DFT results

formula	symmetry	theory	result
La6Rh2Ir	P21/c	r²SCAN	orbital-resolved DOS at EF for La 5d (eV⁻¹ per La atom) 1.10; orbital-resolved DOS at EF for La 4f (eV⁻¹ per La atom) 0.099; orbital-resolved DOS at EF for Rh 4d (eV⁻¹ per Rh atom) 0.22; orbital-resolved DOS at EF for Ir 5d (eV⁻¹ per Ir atom) 0.17
PaPdCsSe₃	P2₁/m	r2SCAN+rVV10	transport spin polarization Pt -7 %
FeMnTi₆	I4/mmm	r²SCAN	(ρλ)_max (worst transport axis) 33.5 ×10⁻¹⁶ Ω m²
PaBaTl₂F₈	I4̄m2	r²SCAN	spontaneous magnetization 0.051 T
Ni₃CoGe₄	Pm	r²SCAN	real relative permittivity (n² − k²) at 633 nm 5.4; dielectric loss factor ε″ at 633 nm wavelength 23
ZnCuNiV	P4mm	r²SCAN	V 3d PDOS per atom integrated over occupied states 4.0; occupied V 3d band centre relative to EF -1.75 eV; Ni 3d PDOS per atom integrated over occupied states 8.9; occupied Ni 3d band centre relative to EF -2.13 eV; Cu 3d PDOS per atom integrated over occupied states 9.7; occupied Cu 3d band centre relative to EF -3.44 eV
Cs₂SeCl₆	Fm3̄m	r2SCAN+rVV10	electron band mass 0.64 m₀
MnMgTe₂	P4̄m2	r2SCAN+rVV10	effective hole mass parallel to the ab plane 2.1 m₀; hole effective mass along the c axis 1.6 m₀
ordered Zr₁.₅Ti₀.₅Ga	Cmmm	r²SCAN	average volume per atom 19 Å³ per atom
Zr3Pd4P4	Immm	r²SCAN	ε″ (interband, 0.5 eV) 36; ε″ (interband, 0.75 eV) 48; ε″ (interband, 1 eV) 36; ε″ (interband, 1.25 eV) 26; ε″ (interband, 1.5 eV) 22; ε″ (interband, 2 eV) 19
PdIrNi₂	Pmmm	r²SCAN	ħω_p 3.97 eV; r.m.s. Fermi speed 2.88 ×10⁵ m/s; ρ·λ 9.98 ×10⁻¹⁶ Ω m²; minimum unscreened plasma frequency 2.96 eV; largest principal plasma frequency 4.71 eV; ρ0λ along the best axis 7.71 ×10⁻¹⁶ Ω m²
PuSrGe	P4/nmm	r²SCAN	calculated SOC-corrected band gap 0.00 eV